Simulation summary

We ran DFT (PBEsol) on Ce2CuRh5B2 (space group I4/mmm) and found that its mean atomic volume is 14.6 Å3/atom.

We ran MS-PBEl on V3Mo4 (space group No. 139) and found that its theoretical band gap is 0.00 eV.

When Ag2HgGeSeTe3 (space group No. 8) (Cm ordering, 50% unlike pairs) is calculated with DFT-LDA, the density of states N(E) averaged over approximately EF ± 0.4 eV is 0.187 states/eV per atom.

When BaBi (space group P-6m2) is calculated with PET-MAD-S 1.6 (machine-learned potential) (remark: doubtful), the mean atomic volume is 45.0 Å3/atom.